DFT results

Task: estimate the r2SCAN+rVV10 result for Ba2SbBr [R-3m].
Answer: mass per unit volume 4.76 g cm⁻³, E_compound − E_competing phases 28 meV atom⁻¹ and cohesion energy 3.98 eV atom⁻¹

Q: What does Boltzmann equation in r2SCAN+rVV10 give for Ga2InTe3 [C2/m]?
A: The coherence fraction κC/(κP + κC) at room temperature from r2SCAN BTE calculations is 1.10 %, the max/min LTC anisotropy at room temperature (DFT-r2SCAN + BTE) is 8.12, the minimum principal component of κph(300 K) from the BTE at the r²SCAN level is 0.94 W/m-K, the mean relative spectral width of the phonon modes at room temperature from Boltzmann transport theory at the r²SCAN level is 0.96 % and the directionally averaged lattice thermal conductivity κL at room temperature from the r2SCAN phonon BTE is 3.96 W/m-K.

Q: What does r2SCANh give for AlY3O6 [Cmc2_1]?
A: The magnetization M is 0.00 Bohr magnetons per atom.

Task: estimate the r2SCANh result for CdAg2SiTeSe3 [Cm].
Answer: static dielectric constant ε0 10.0

Q: What does r2SCAN meta-GGA give for Ag8In [I4/mmm]?
A: The ρph(300 K) along the best-conducting direction (r2SCAN, SOC-corrected where applicable) is 4.00 uOhm cm.

Task: estimate the r2SCAN+D4 result for 1T-ZrTe2 [P-3m1].
Answer: current spin polarisation (positive for majority spin) 0.00 %, RMS Fermi velocity vF,rms 3.94 10⁵ m/s, plasma frequency for light polarized along a 1.72 eV, plasma frequency along the b axis 1.72 eV, c-axis plasma frequency 0.68 eV and smallest principal value of the plasma frequency tensor 0.68 eV

Q: What does r2SCAN meta-GGA give for PtSc4Te [Pnma]?
A: The atomic volume is 21.9 Å^3/atom.

Task: estimate the r2SCAN+rVV10 result for Sc4Sb3Te [P63/mmc].
Answer: shear elastic modulus 43 GPa and modulus of elasticity in tension 107 GPa

Task: estimate the r2SCAN+rVV10 result for the (110) surface of Hg2AgBSe4 [I-4].
Answer: surface energy 0.49 J/m^2

Q: What does r2SCAN meta-GGA give for AuIn [P63/mmc]?
A: The computed band-gap energy is 0.00 eV.
As measured, AuIn (phase not stated) has a band gap of 0 eV (a metal, no gap).

Q: What does isotropic Eliashberg theory in r2SCAN give for NiNbSi [Pnma] (spin-orbit: if heavy)?
A: The superconducting critical temperature Tc (isotropic Migdal–Eliashberg, r2SCAN, with any spin–orbit coupling correction) is 1.2 K.

Task: estimate the r2SCANh, of the electrons alone, at long wavelengths result for Li2GeN2 [P21/c].
Answer: birefringence 0.060 and optical refractive index 2.084

Q: What does r2SCAN+rVV10 give for the (011) surface of WYN2 [Pnma]?
A: The surface energy is 2.33 J/m^2.

Task: estimate the r2SCAN meta-GGA result for Zn3Au3Ag2 [P4mm].
Answer: compression modulus 125 GPa

Q: What does r2SCAN meta-GGA give for ordered TbSe0.5S0.5 [R3m]?
A: The shear elastic modulus is 54 GPa and the modulus of elasticity in tension is 136 GPa.

Task: estimate the r2SCAN meta-GGA result for the (20-23) surface of K4Hf5O12 [P-3m1].
Answer: surface energy 1.13 J/m^2